Task: estimate the SevenNet-l3i5+D3(BJ) (machine-learned potential) result for C$_5$Si$_3$Ti$_2$ in R3m.
Answer: energy of formation -0.19 eV per atom

Q: What does MACE-MPA-0 (machine-learned potential) give for PbSi2Ge3 in C2221?
A: The energy of formation is 0.16 eV per atom.